With r2SCAN+rVV10, we obtain for the reaction In-O + H2 → In-H + H-O of one molecule with one In-O bond in InGaZnO$_{4}$ in the amorphous state (at one 2.19 Å bond picked as typical, with the attacked In bonded to 6 O, and the leaving O to 4 In at angles of 108°, 112° and 139° to the bond, with the molecule beside it, before it reacts) (remark: a learned potential made the glass) a distance of the departing oxygen atom from the attacked indium atom of 2.17 Å, a separation between the In under attack and the incoming molecule's attacking H of 2.87 Å, a distance between the molecule's attacking and transferred hydrogen atoms of 0.75 Å and a distance of the transferred hydrogen atom from the leaving oxygen atom of 2.55 Å.